First-principles data

We ran RPBE on a single Zn adatom on θ-TaN(0001), with a full layer of NH in the places of the next N (remark: the same calculation in r2SCAN+rVV10 missed its lab check on metal adatoms; the program warned about an electronic state; an idealized termination) and found that its adsorption energy from the free atom (negative if bound) is -0.018 eV.